First-principles data

ωB97X-D3(BJ) gives the product complex of the gas-phase ligand exchange Sb(N(CH3)2)3 + BH3 → SbH(N(CH3)2)2 + BH2N(CH3)2 (singlet spin state) a Sb–N separation for the bond that undergoes scission in the reaction of 2.45 Å, a Sb-N Mayer bond order (bond broken by the reaction) of 0.32, a B–H separation for the bond that undergoes scission in the reaction of 3.12 Å, a B-H Mayer bond order (bond broken by the reaction) of 0.00, an antimony–hydrogen distance for the bond that the reaction forms of 1.70 Å and a MBO of the Sb–H bond that forms in the reaction of 0.93.